Ge<sub>3</sub>As<sub>6</sub>S [C2/m] by r2SCAN+rVV10 => calculated band gap 1.36 eV
Re<sub>2</sub>K<sub>4</sub>OCl<sub>10</sub> [I4/mmm] by r2SCAN+rVV10 => bulk modulus 21 GPa
BaHfB<sub>2</sub>O<sub>6</sub> [R-3c] by r2SCAN => electronic permittivity by r2SCAN 3.18
Be<sub>8</sub>Ni<sub>4</sub>Sc [I4/mmm], compare: mixture by PBEsol => band gap in PBEsol 0.00 eV
CaTlF<sub>5</sub> [C2/c] by G0W0 with the Bethe-Salpeter equation (from r2SCAN) (remark: estimated for the indirect exciton, with the direct one at 5.59 eV) => calculated optical gap by G0W0 and the Bethe-Salpeter equation 5.30 eV
AgCuHgSiS4 [I-4] by r2SCAN => volume 20.7 Å³/atom
Mg6Mo2O9 [P-1] by r2SCAN+U => largest atomic moment 1.69 μB, magnetisation 0.00 T, lead of parallel spins over the best other order -364 meV per magnetic atom
Cd<sub>5</sub>Hg<sub>3</sub>Pd<sub>5</sub>S<sub>3</sub> [Pmmm] by r2SCAN+rVV10 => density 9.93 g/cm³, energy above competing phases 146 meV/atom, cohesive energy 2.89 eV/atom, states at Fermi level 0.28 per eV per atom
AgMn2AlTe4 [I-42m] by derived from the RPA on the spins' coupling (on r2SCAN+U's orbitals) => lead of the best antiparallel order over parallel spins by the RPA 32 meV per magnetic atom
Re<sub>2</sub>MoNaO<sub>6</sub> [P-1] by r2SCAN => volume 11.7 Å³/atom
MoTiCrO<sub>6</sub> [Cmmm] by r2SCAN+U => largest atomic moment 2.42 μB, magnetisation 0.49 T, lead of parallel spins over the best other order 9 meV per magnetic atom
Hg2OS [P1] by r2SCAN+rVV10 => formation energy -0.55 eV/atom
AgCu<sub>4</sub>Pd<sub>3</sub> [Im-3m] by r2SCAN => density 10.52 g/cm³, energy above competing phases 12 meV/atom, cohesive energy 3.94 eV/atom, states at Fermi level 0.23 per eV per atom
Ga<sub>7</sub>PdCa<sub>2</sub> [P-4m2] by r2SCAN => density 5.80 g/cm³, energy above competing phases 18 meV/atom, cohesive energy 3.33 eV/atom, states at Fermi level 0.29 per eV per atom
CoTi2N2 [P4/nmm] by r2SCAN => density 6.10 g/cm³, energy above competing phases 62 meV/atom, cohesive energy 6.23 eV/atom, states at Fermi level 0.36 per eV per atom
MoFeF<sub>6</sub> [P-3m1] by r2SCAN+U => magnetic moment 0.08 μB/atom